## NiFeO2(OH)2 [Cc]
r²SCAN+U results
formation energy: -1.23 eV/atom